Calculated properties

At the DFT (r2SCAN) level, an O atom (neighbours Zn at 1.93 Å (which has 4 O), Zn at 2.09 Å (4 O), In at 2.18 Å (4 O), In at 2.23 Å (6 O); 3.15 Å from the defect) at an O vacancy (charge 0; the missing O was bonded to 2 In and 1 Ga; nearest metals In at 1.7 Å, In at 1.8 Å, Ga at 2.4 Å, Ga at 3.5 Å and In at 3.7 Å) in amorphous InGaZnO4 (cooled at 270 K/ps) (remark: such values missed their lab check; a learned potential made the glass; includes a lasting rearrangement of the glass) shows a ¹⁷O quadrupolar coupling constant C_Q of 2.35 MHz and an electric-field-gradient (EFG) asymmetry η of 0.52.